{"compound": "missing nitrogen atom with 2 added hydrogen atoms near the Si(001)/Si3N4 interface", "system": "2.1 Å from interface 1 on the amorphous Si3N4 side", "method": "HSE", "remark": "one site in one model; the defect moves or rebonds away from this site; not checked against measurements", "binding energy (positive if bound) relative to 2 separate atoms of interstitial H 4.3 Å into the amorphous Si3N4 (Fermi level at the VBM of Si) [eV]": -0.91}